Calculated properties

- *RuHCl(CO)3 + *H → *RuCl(CO)3 + *H2 on Ru(0001): optB88-vdW//rev-vdW-DF2 (remark: this method puts whole depositions too far uphill; a ligand is bound by another atom than usual) reaction energy (each species adsorbed separately) 0.09 eV
- the reaction CH3CNCH3* → CH3CNCH2* + H* on Al/Rh-terminated RhAl(110): RPBE//rev-vdW-DF2 (remark: not checked against measurements) reaction energy (each species adsorbed separately) 0.89 eV
- the reaction N2* → 2 N* on Rh(111) precovered with 11.9 F per nm², 1.01 nm² cell: RPBE//rev-vdW-DF2 (remark: not checked against measurements) reaction energy (each species adsorbed separately) 1.59 eV
- surface reaction HCO_ads → CO_ads + H_ads on single-crystal Pt(111): r2SCAN+rVV10//rev-vdW-DF2 (remark: not checked against measurements) reaction energy (each species adsorbed separately) -1.18 eV
- the reaction SiH2F2* → SiH2F* + F* on Mo(110): optB88-vdW//rev-vdW-DF2 (remark: not checked against measurements) reaction energy (each species adsorbed separately) 0.03 eV
- CH3CCH* -> CH3CC* + H* on δ-Ni2Si(100) with Ni termination, in the b < a < c setting: rev-vdW-DF2 (remark: not checked against measurements) reaction energy (each species adsorbed separately) 0.43 eV
- a-HfO2 (6.7 OH/nm²), reaction O-H* + SiMe3(NHSiMe3) → O-SiMe3* + SiMe3(NH2) (SiMe3(NHSiMe3) = hexamethyldisilazane), 1.19 nm² cell: ωB97M-V//r2SCAN+rVV10 (remark: not checked against measurements; one patch of a glass that a learned potential made) reaction energy (from the separated reactants to the adsorbed products) -1.67 eV, reaction energy (from the separated reactants to the separated products) -0.64 eV, desorption energy of the gaseous product 1.03 eV
- the reaction Ir(MeCp)(cod)* → Ir(MeCp)* + cod* on Ir(111), cod: 1,5-cyclooctadiene: optB88-vdW//rev-vdW-DF2 (remark: this method puts whole depositions too far uphill) reaction energy (each species adsorbed separately) -2.05 eV
- a-SiO2 (4.1 OH/nm²), reaction [C2H2N3]* + HfCp(NMe2)3 → NMe2* + [C2H2N3]Hf(C5H5)(NMe2)2 (HfCp(NMe2)3 = (cyclopentadienyl)tris(dimethylamido)hafnium) at a full inhibitor layer of 1,2,4-triazole (bound by triazole + OH* → C2H2N3* + H2O; 3.4 per nm²), less one molecule per cell,, 1.45 nm² cell: r2SCAN+rVV10 (remark: not checked against measurements; one patch of a glass that a learned potential made; the slab has a lower form) reaction energy (from the separated reactants to the separated products) -0.73 eV
- CH3C(CH2)(CH3)N_ads → CH3C(CH2)CH3_ads + N_ads on silicon-terminated tetragonal MoSi2(112): RPBE//rev-vdW-DF2 (remark: not checked against measurements; the surface itself rearranges) reaction energy (each species adsorbed separately) 0.06 eV
- amorphous Al2O3 with 7.2 OH per nm², reaction SiPh(OMe)3 → SiPh(OMe)2* + OMe* (SiPh(OMe)3 = trimethoxy(phenyl)silane), 2.22 nm² cell: r2SCAN+rVV10 (remark: not checked against measurements; a product has no bond to the surface, and might desorb; one patch of a glass that a learned potential made; the slab has a lower form) reaction energy (from the separated reactants to the adsorbed products) -1.21 eV
- otherwise H-saturated Si(001)(2×1) containing rebonded SB steps, reaction SiCl2(g) → SiCl2* (addition to dangling bonds; the Si atom bridges the two sites) at two neighbouring rebonded atoms at a step's foot (bare Si and bare Si), 4.73 nm² cell: ωB97M-V//r2SCAN+rVV10 (remark: not checked against measurements) reaction energy (from the separated reactants to the product) -3.25 eV
- SiCl3CH3* → CH3* + SiCl3* on Si-terminated TaSi2(10-12): RPBE//rev-vdW-DF2 (remark: not checked against measurements) reaction energy (each species adsorbed separately) 0.04 eV
- amorphous Al2SiO5, reaction Si-O + HF → Si-F + H-O of one molecule with one Si-O bond, at one 1.57 Å bond picked for a low transition state, with the attacked Si bonded to 4 O, and the leaving O to 1 Si and 1 Al at an angle of 121° to the bond: r2SCAN on r2SCAN+rVV10 geometries (remark: the same calculation in r2SCAN+rVV10 missed its lab check on reaction energies; a learned potential made the glass; other bonds change too; the search is unsure in glasses with a metal; the attacked bond doesn't fully break) reaction energy (from the free gas and the empty glass, negative if favourable) -0.56 eV
- the reaction cyclo[C(CH3)CH2CH2CHCH]* → MeCpH* + H* on Si-terminated PtSi(011) (axes b < a < c), MeCpH: 1-methylcyclopentadiene: r2SCAN+rVV10//rev-vdW-DF2 (remark: not checked against measurements) reaction energy (each species adsorbed separately) -0.48 eV
- WO2F2_ads → WOF2_ads + O_ads on silicon-terminated tetragonal WSi2(112): rev-vdW-DF2 (remark: this method puts whole depositions too far uphill; the surface itself rearranges) reaction energy (each species adsorbed separately) 0.82 eV